DFT results

* MgVAsO2F8 (Cm, monoclinic): rVV10 volume 14 Å³ per atom